Computed values

H-covered Si(001)-2×1, with one Sb atom as the first atom's partner in its dimer, reaction H* + H* → H2(g) (recombinative desorption) at neighbouring atoms of two dimers in one row (Si-H and Si-H), no H on Sb, 2.36 nm² cell
functional: r2SCAN+rVV10
remark: not checked against measurements
ΔE$_{rxn}$ (separated products): 2.32 eV
E$_{rxn}$, adsorbed final state, no desorption: 2.28 eV
ΔE$_{des}$ of the gaseous product: 0.04 eV

beta-Ga2O3 (C2/m), interstitial O, charge +1, at a 3-fold site of O, C1 symmetry, local vibrational mode: the only one, mainly a stretch of O-O
functional: HSE06 at r2SCAN's lattice
remark: its lab check passed, but had no case like this
harmonic frequency ω: 1327 cm^-1

the gas-phase dissociative ionization e⁻ + HNEtMe → NEtMe⁺ (rearranged) + H + 2 e⁻, parent molecule: ethylmethylamine
functional: B2GP-PLYP-D3(BJ)//ωB97X-D3(BJ)
remark: this method's mean absolute error is over its lab check's limit
reaction threshold energy from thermochemistry at 0 K: 9.03 eV

Ni$_{2}$Si (Pnma, No. 62), (011) surface, outer planes as cut: Si2/Si2/Ni2/Ni2 at depths of 0.0/0.9/1.1/1.9 Å, axes: 5.0 × 3.7 × 7.0 Å
functional: RPBE//rev-vdW-DF2
remark: not checked against measurements
surface energy (at mid-range chemical potentials): 2.0 J m⁻²

diamond cubic Si (Fd-3m), Pt on Si's site
functional: r2SCAN with HSE06 band edges
remark: not converged with the cell's size; spin-orbit coupling matters here, and is left out; less sure for a partly filled d or f shell
E(0/+) - E$_{VBM}$: 0.46 eV
E$_{CBM}$ - E(0/+): 0.68 eV
E(−/0) - E$_{VBM}$: 0.96 eV
E$_{CBM}$ - E(−/0): 0.18 eV
lab value: Si (Fd-3m): defect level above the valence band 0.32 eV (for Pt, donor, deep), defect level below the conduction band 0.85 eV (for Pt, donor level, substitutional), defect level above the valence band 0.87 eV (for Pt, acceptor), defect level below the conduction band 0.25 eV (for Pt, acceptor, deep)

gas-phase reaction SiMe(NH2)3 → Si(NH2)3 + Me
functional: a collision-limit estimate on ωB97M-V//PBE0-D3(BJ)
remark: not checked against measurements
upper bound on log10(k∞/s⁻¹) at 200 °C: -25.6
upper bound on log10(k∞/s⁻¹) at 300 °C: -17.9
upper bound on log10(k∞/s⁻¹) at 400 °C: -12.5

InGaZnO$_{4}$ in the amorphous phase, O atom (bonded to 3 Zn; to 4 Zn without the defect; 1.79 Å from the defect) at an O vacancy (charge +2; the missing O was bonded to 1 Ga and 2 Zn; nearest metals Zn at 1.9 Å, Ga at 2.1 Å, Zn at 2.6 Å, Zn at 2.8 Å and Zn at 3.3 Å)
functional: r2SCAN
remark: such values missed their lab check; a learned potential made the glass
¹⁷O quadrupole coupling constant (C_Q): 3.61 MHz
asymmetry η$_{Q}$ of the quadrupole coupling tensor: 0.48

reaction Ni(tmeda)Cl* → Ni(tmeda)* + Cl* on Al/Ni-terminated NiAl(110), tmeda: tetramethylethylenediamine
functional: rev-vdW-DF2
remark: this method puts whole depositions too far uphill
ΔE of reaction with adsorbates at infinite separation: 0.12 eV

alpha-quartz GeO$_{2}$, C$_{Ge}$ center
functional: DD-RSH-CAM
remark: this charge state isn't settled
shortest C–O bond length, q = +1: 1.26 Å
C off-site displacement, q = +1: 0.71 Å
shortest C–O bond length, q = 0: 1.36 Å
C off-site displacement, q = 0: 0.12 Å
shortest C–O bond length, q = -2: 1.19 Å
C off-site displacement, q = -2: 1.12 Å

amorphous gallium zinc oxide with an atomic Ga:Zn ratio of 1:2, O atom (bonded to 2 Ga and 2 Zn at 1.87 to 2.17 Å), pristine structure from quench run 2
functional: r2SCAN with semicore states
remark: such values missed their lab check; a learned potential made the glass
¹⁷O quadrupole coupling constant (C_Q): -2.61 MHz

Σ3 (111)[1-10] symmetric tilt grain boundary in diamond-cubic Ge
functional: r2SCAN
r$_{void}$,max (void center to nearest nucleus): 2.63 Å

α-cristobalite SiO2(101) with 4.9 single silanols per nm², gain peak (mostly the O-H stretch of hydrogen-bonded OH bonded to Si; the higher in wavenumber of 2 such) in the infrared difference spectrum (after less before, reacting groups only, field normal to the surface, 20 cm-1 line width) of the step O-SiH3* + H2O → O-SiH2(OH)* + H2 (earlier: SiH3(NiPr2) binds at O-H and loses NiPr2 as HNiPr2), 1.6 nm² cell
functional: r2SCAN+rVV10
remark: not checked against measurements; the product may have lower forms
gain in integrated IR intensity per cell, taken as that of one line of matching height: 66 km/mol

In-Ga-Zn oxide (amorphous, 2:1:1 metal atomic ratio), O atom (bonded to 2 In and 1 Ga; 3.53 Å from the defect) at an O vacancy holding two H (charge +2; as one H on metal and a hydroxyl; the missing O was bonded to 2 Ga and 1 Zn; nearest metals Ga at 1.8 Å, Ga at 1.9 Å, Zn at 2.1 Å, Ga at 2.5 Å and Ga at 3.7 Å)
functional: r2SCAN
remark: not checked against measurements; a learned potential made the glass; without the cell's charged background, about 0.2 eV higher per unit of positive charge; with the core hole its sign may differ
initial-state contribution to the O 1s binding energy shift from the average over O atoms in the defect-free film: -0.20 eV
O 1s BE shift (initial state only, same atom, defective minus pristine): -0.21 eV

amorphous In-Ga-Zn oxide (In:Ga:Zn = 1:3:6), Zn atom (bonded to 4 O; 3.13 Å from the defect) at interstitial H (charge -1; as H on metal; nearest metals Zn at 1.6 Å, Zn at 1.7 Å, Zn at 2.7 Å, Zn at 3.0 Å and Zn at 3.0 Å)
functional: HSE06 on r2SCAN geometries
remark: such values missed their lab check; a learned potential made the glass; usually not the lowest form at this charge
electric quadrupole interaction constant C_Q(⁶⁷Zn): 12.7 MHz

bond scission of adsorbed MoOCl$_{4}$ that gives MoCl$_{4}$* and O* on molybdenum (110)
functional: r2SCAN+rVV10//rev-vdW-DF2
remark: the same calculation in rev-vdW-DF2 missed its lab check; the saddle has no imaginary mode on a rigid slab; it probably has a faster way to split; further bonds break past the saddle
intrinsic activation energy of the surface step, from the adsorbed reactant: 0.18 eV
transition-state energy relative to the gas-phase reactant: -6.61 eV

europium-doped HfO$_{2}$ in the polar Pca2_1 phase, Eu on 6.25% of cation sites with compensating V_O on 1.56% of O sites, fully relaxed, single Hf$_{30}$Eu$_{2}$O$_{63}$ SQS
functional: HSE06
remark: not checked against measurements; 4f levels left out
calculated band gap (counting any defect levels): 5.0 eV

Ti (P6$_{3}$/mmc, No. 194), N bound to a monovacancy, N in 6-fold Ti coordination
functional: r2SCAN
shortest nitrogen-titanium distance: 2.05 Å
separation between N and the nearest non-vacant Ti site of the ideal lattice: 2.03 Å
off-centre distance of N from the nearest Ti vacancy site: 3.8 Å

AlN (wurtzite), Lu content 33.3% of cation sites, film orientation (0001), +1% biaxial strain, Al$_{32}$Lu$_{16}$N$_{48}$ simulation cell, one quasi-random structure
functional: r2SCAN+rVV10
cell volume per cation: 24.47 Å3
ratio of lattice constants c/a: 1.511
ū (cell-averaged internal parameter): 0.3976
in-plane film stress, averaged over the two in-plane directions (tensile > 0): 2.7 GPa

complex of added H and an N dangling bond (two Si nearest neighbors) in the vicinity of the Si$_{2}$N$_{2}$O/Si(001) interface, depth in a-Si$_{2}$N$_{2}$O = 4.7 Å, relative to interface 2
functional: HISS
remark: one site in one model; a lower structure may be missing; not checked against measurements
binding energy of H relative to a free H atom (positive if bound), charge state 0 before and after binding: 5.19 eV
energy gained on binding a free hydrogen atom when the Fermi level lies at the valence band maximum of silicon: 5.11 eV
binding energy referenced to a single H atom in vacuum (Fermi level midway between the Si VBM and CBM, positive for exothermic binding): 4.41 eV
binding energy E$_{b}$ with respect to a free H atom (E$_{F}$ at the Si CBM, E$_{b}$ > 0 if bound): 3.70 eV

an isolated pair of neutral Al and P atoms, lowest electronic state found, relative to the separate atoms
functional: scalar-relativistic MP2
remark: not checked against measurements
two-body interaction energy at 0.4 Å separation: 952.7 eV
two-body interaction energy at 0.45 Å separation: 736.7 eV
two-body interaction energy at 0.5 Å separation: 549.8 eV
two-body interaction energy at 0.6 Å separation: 308.1 eV
two-body interaction energy at 0.7 Å separation: 182.9 eV
two-body interaction energy at 0.8 Å separation: 114.9 eV

aminated monoclinic HfO2(001), with 3.8 bridging NH2 and 3.8 bridging OH per nm²
functional: HSE06//r2SCAN+rVV10
remark: the surface is metastable, as it has a lower form; a thin slab's edges, which may be those of its other face
E$_{VBM}$ − E$_{vac}$: -6.57 eV
E$_{CBM}$ − E$_{vac}$: -1.33 eV

ZnO (wurtzite), Mg content 33.3% of cation sites, film orientation (0001), -3% biaxial strain, Zn$_{32}$Mg$_{16}$O$_{48}$ simulation cell, one quasi-random structure
functional: PBEsol
remark: not checked against measurements
a lattice parameter: 3.147 Å
cell parameter c: 5.333 Å

complex formation step Fe(CN)$_{3}$(H$_{2}$O)$_{3}$ + CN⁻ ⇄ Fe(CN)$_{4}$(H$_{2}$O)$_{2}$⁻ + H$_{2}$O in aqueous medium, ligand, in any protonation state: cyanide
functional: ωB97M-V/SMD//B3LYP-D4 with 12 explicit outer waters
remark: this method missed its lab check; the method's mean absolute error on like measurements is 1.8 log units
decadic logarithm of the complexation constant at 25 °C: 7.7
Δ$_{r}$G⦵(25 °C): -44.1 kJ/mol

Cu (Fm-3m), solute Mn on the (111) surface, unreconstructed, with the A step (close-packed, with a square microfacet), on the vicinal (557) surface with terraces 12.4 Å wide, one Mn per 7.6 Å of step, relative to Mn in place of a top-layer Cu atom in the terrace's middle
functional: PBEsol
remark: not checked against measurements
relative energy of the solute on a step-edge Cu lattice site: 0.07 eV
site energy E$_{site}$ of an impurity substituting for an outermost-layer Cu atom at the bottom of the step: -0.03 eV
energy of the adatom site at the step, with the extra Cu atom at its bulk chemical potential: 0.33 eV
site energy of the solute adsorbed on the terrace, with a bulk reservoir for the extra copper atom: 1.05 eV